otherwise H-terminated Si(001)-2×1, band of the wag of GeH2 bonded to two Si (mixed with the twist of GeH2 bonded to two Si; one mode per cell) at the reacting site before the step Cl* + H* → HCl(g) (with one atom from each of two neighbouring top atoms that aren't dimerised (SiH-Cl and GeH-H); each site atom also has an outer H), computational cell 2.4 nm² in area / DFT (PBEsol) / harmonic wavenumber: 562 cm-1